First-principles data

Within DFT-HSE06, a freestanding sheet of orthorhombic PbGePBr (space group Pmn2$_{1}$) (thickness of 2 layers) is found to have an ionization potential of 5.52 eV.
Within DFT-PBEsol, a neutral O interstitial defect (O$_{i}$) in trigonal ordered Ge$_{0.625}$Si$_{0.375}$ (space group P3m1) (48-atom supercell, Si-rich conditions) is found to have a formation energy of -1.95 eV.
A neutral Mo antisite on the Se site (Mo$_{Se}$) in 2H-molybdenum diselenide (24-atom supercell) was studied in rev-vdW-DF2, where its net spin moment of the cell equals 2.002 μB and its largest spin moment on one atom equals 1.502 μB.
trigonal In$_{6}$P$_{3}$AsSb$_{2}$ (space group P3m1) was studied in DFT-HSE06, where its calculated gap between filled and empty levels equals 0.097 eV.
Within PBE+rVV10L, a film, in (100) orientation, of CoPt$_{2}$Ni$_{3}$ (~13 Å thick, indexed on the ordered crystal's axes, outermost Pt replaced by Pd) is found to have a calculated band gap of 0.00 eV.
Within DFT-PBEsol, a film, in (100) orientation, of cesium hydrogen difluoride (thickness ≈ 9 Å, indices referred to the ordered cell) is found to have an ionization potential of 7.46 eV.
Within DFT (LDA), a neutral Cd monovacancy (V$_{Cd}$) in monoclinic CdMnO$_{2}$ (space group C2/m) (32-atom supercell) (remark: doubtful: the moment doesn't fit the electron count, so bands are partly filled on this k-mesh) is found to have a calculated gap between filled and empty levels of 0.000 eV.
Within DFT-r2SCAN, tetragonal ordered BaTi$_{0.5}$Zr$_{0.5}$O$_{3}$ (space group P4/mmm) is found to have a lattice constant a of 4.120 Å, a lattice constant c of 8.170 Å, a density of 6.103 g/cm³, a mean distance to the nearest neighbour of 2.182 Å and a mean distance from Ti to its 6 nearest neighbours of 2.022 Å.
A P dopant on a Ge site (P$_{Ge}$) in monoclinic ordered Si$_{0.875}$Ge$_{0.125}$ (space group Cm) (site fraction 1/4) was studied in DFT-PBE, where its lattice constant a equals 14.35 Å, its lattice constant b equals 3.865 Å, its lattice constant c equals 6.721 Å, its mean distance from the doped site to its 4 nearest neighbours equals 2.358 Å and its change in volume per atom equals -0.968 %.
A sheet of TiSnS4 (space group C2/m) (2 layers) was studied in optB88-vdW (remark: doubtful), where its density of states within about 0.2 eV of the Fermi level equals 0.194 states/eV per atom.
Within WC, a Sb dopant on a Ge site (Sb$_{Ge}$) (site 2 of 2) in trigonal Pt$_{2}$Ge (space group P31m) (site fraction 1/9) is found to have a density of states within about 0.4 eV of the Fermi level of 0.197 states/eV per atom.
A freestanding sheet of monoclinic hafnium trisulfide (space group P2$_{1}$/m) (thickness of 2 layers) was studied in PBE+D3(BJ), where its mean electron effective mass equals 0.42 electron masses.
Within WC, the (010) surface of Nb2AsP (space group Imm2) (6.8 Å film) (remark: doubtful: it includes the strain energy of another functional's geometry) is found to have a surface energy of 2.60 J/m².
Within DFT-PBEsol, a neutral Ti monovacancy (V$_{Ti}$) in trigonal Hf$_{2}$Zr$_{3}$TiN$_{6}$ (space group P3m1) (pure-element reservoirs, 48-atom supercell) is found to have a formation energy of 3.51 eV.
Within DFT-PBE, KRb3Cd4Cl12 (space group Im-3m) is found to have a mean electron effective mass of 0.25 electron masses.
Within DFT (LDA), orthorhombic ordered Al$_{0.5}$Ga$_{0.5}$P$_{0.75}$As$_{0.25}$ (space group Amm2) is found to have an energy of mixing from Ga4P3As and Al4P3As in the Amm2 structure of 3.020 meV/atom.